Simulation summary

PET-OMat-S (machine-learned potential) gives WTa₆ (Fmmm) a bulk modulus of 197 GPa.
MACE-MPA-0 (machine-learned potential) predicts that Na3H6TaO7 (R3) has a bulk modulus of 35 GPa.
MACE-MPA-0 (machine-learned potential) predicts that MgCdTi₄O₈ (F4̄3m) has a bulk modulus of 157 GPa.
Measurements on Pd (Fm-3m) find a bulk modulus of 176 GPa (cast). PBEsol gives Pd (Fm-3m) a bulk modulus of 206 GPa.
PBE gives antiperovskite Sc₃InC (Pm3̄m) a bulk modulus of 98 GPa.
MACE-MPA-0+D3(BJ) (machine-learned potential) predicts that In₄As₃P (P4̄3m) has a bulk modulus of 62 GPa.
As measured, SiO2 (P41212) has a bulk modulus of 11.5 GPa (α-cristobalite (cristobalite I)). PBE+D3(BJ) gives α-cristobalite silica a bulk modulus of 28 GPa.
PET-OMat-S (machine-learned potential) gives HfMoN (Pm) a bulk modulus of 223 GPa.
EAM (force field) predicts that Fe4Co3Pd (P4/mmm) (remark: doubtful: it relaxed to a cell whose proportions differ from the given one's by over 8%) has a bulk modulus of 186 GPa.
MACE-MPA-0 (machine-learned potential) gives Pt₂GeSi (Pmc2₁) a bulk modulus of 166 GPa.
When ZnSiO3 (ilmenite) is measured, the bulk modulus is 216 GPa (K' assumed 4, static compression XRD). rigid-ion Morse (force field) predicts that ZnSiO3 (Pnma) has a bulk modulus of 242 GPa.
In the lab, CaTe (Fm-3m) shows a bulk modulus of 42 GPa (rock-salt). PBEsol predicts that rock-salt calcium telluride (Fm3̄m) has a bulk modulus of 41 GPa.